{"compound": "potassium silver telluride K₃Ag₄Te₄", "space_group": "Pbam", "method": "r²SCAN+rVV10", "ΔEf [eV per atom]": -0.6}
{"compound": "Ba6Mg7", "space_group": "R-3m", "method": "r²SCAN", "ΔEf [eV per atom]": 0.0}
{"compound": "intermetallic Ti₂NbZn", "space_group": "Fm3̄m", "method": "r²SCAN", "ΔEf [eV per atom]": 0.0}
{"compound": "Zn16TcSi15O48", "space_group": "P1", "method": "PBE0", "ΔEf [eV per atom]": -2.3}